First-principles data

KTaS$_{5}$ (#14), neutral K vacancy (V$_{\mathrm{K}}$) (9-fold site), 56 atoms per supercell by r2SCAN+SOC → calculated largest E$_{g}$ near the Fermi energy 1.748 eV, calculated E$_{gap}$ (HOMO-LUMO) 0.000 eV
Ag2CuSnSe4 (I-4), Co substituting for Cu, 1 in 4 by GGA-PBEsol → D(E) averaged from about 0.4 eV below to about 0.4 eV above E$_{F}$ 0.466 states/eV per atom, spin polarisation of the electronic states near the Fermi level 1.14 %, net spin magnetisation per cell 2.617 μB, maximum site-projected spin moment 1.801 μB
D022 niobium trialuminide, substitutional Ag impurity at the Al site (Ag$_{\mathrm{Al}}$) (site 1 of 2), 1 of 27 replaced by rMS-RPBEl (remark: doubtful: it includes the strain energy of another functional's geometry) → ΔE$_{sub}$ 1.3 eV
14H-plumbous iodide (#156), two-dimensional crystal, N = 4 layers by rVV10 → ionization potential 6.2 eV
Nb$_{3}$W$_{3}$Mo$_{2}$ (#71) by r²SCAN → enthalpy of formation -0.1 eV per atom
FeSb$_{4}$ (#20), neutral interstitial N (N$_{\mathrm{i}}$), 30 atoms per supercell by GGA-PBEsol (remark: doubtful: the moment doesn't fit the electron count, so bands are partly filled on this k-mesh) → calculated E$_{gap}$ (HOMO-LUMO) 0.000 eV
wolframite-type magnesium molybdate, substitutional Cd impurity at the Mo site (Cd$_{\mathrm{Mo}}$), 1 of 4 replaced by r2SCAN+D3(BJ) → calculated E$_{gap}$ (HOMO-LUMO) 0.685 eV
Sn$_{2}$Ge$_{3}$Se$_{2}$Te$_{3}$(11-20) (#160), d$_{slab}$ = 4.2 Å by rMS-RPBEl → ionization potential 4.8 eV